DFT results

| Compound | System | Functional | Remark | Result |
|---|---|---|---|---|
| methylated amorphous SiO2 as a model for SiOCH, with 2.8 Si–CH3 nm⁻² and 1.4 OH nm⁻² | WF6 adsorbed, 1.45 nm² cell, gas at 10 Pa | transition-state theory on rev-vdW-DF2//r2SCAN+rVV10 | not checked against measurements; one patch of a glass that a learned potential made; the slab may have a lower form | log10 θ_mol,eq (fractional, non-reactive) at 250 °C -8.9 |
| a-Si3N4 surface bearing 4.3 NH2 groups and 4.3 NH groups per nm² | MoO2Cl2 adsorbed on a full inhibitor layer of 1,2,4-triazole (bound by triazole + NH2* → C2H2N3* + NH3; 3.4 per nm²), 1.16 nm² cell, gas at 10 Pa | transition-state theory on optB88-vdW//r2SCAN+rVV10 | not checked against measurements; one patch of a glass that a learned potential made; the slab has a lower form; with estimated vibrations | log10 θ_mol,eq (fractional, non-reactive) at 400 °C -4.0 |
| bare W(110) | HfI4 adsorbed on a full inhibitor layer of aniline (bound by aniline → C6H6N* + ½ H2; 2.0 per nm²), 1.48 nm² cell, gas at 10 Pa | transition-state theory on rev-vdW-DF2//r2SCAN+rVV10 | not checked against measurements; the inhibitors move aside, over an unknown barrier; with estimated vibrations | log10 θ_mol,eq (fractional, non-reactive) at 250 °C 0.0 |